DFT results

## sapphire (aluminum(III) oxide), interstitial cobalt (Co_i), charge 0, spin 1/2, about C1 symmetry, nucleus: Al with 6 O at 1.89 to 1.95 Å, 2.31 Å from the atom with the most spin
PBEsol on HSE06 geometries results
remark: this charge is never the stable one
²⁷Al C_Q: -4.36 MHz
N↑ − N↓ in the atom's Voronoi cell: -0.003 electrons

## wurtzite AlN [P63mc], Ca on Al's site next to Ti on Al's site, charge -1, spin 1/2, about Cs symmetry, nucleus: Al with 4 N at 1.83 to 1.90 Å, 3.1 Å from the atom with the most spin, mean of 2 alike
PBEsol on HSE06 geometries results
²⁷Al C_Q: -4.45 MHz
N↑ − N↓ in the atom's Voronoi cell: 0.006 electrons